Simulation summary

[PBEsol on HSE06 geometries] β-silicon nitride, silicon–nitrogen divacancy (V(Si)–V(N)), charge +1, spin 1, on the N site with 3 Si at a mean 1.73 Å, about C1 symmetry, nucleus: N with 3 Si at 1.70 to 1.74 Å, 4.83 Å from the atom with the most spin, mean of 2 alike: isotropic ¹⁴N hyperfine coupling a = 2.31 MHz, axial ¹⁴N hyperfine coupling b (A∥ = a + 2b) = 1.42 MHz, quadrupole coupling eQVzz/h of ¹⁴N = -1.97 MHz, net spin on the atom (in its Voronoi cell) = 0.053 electrons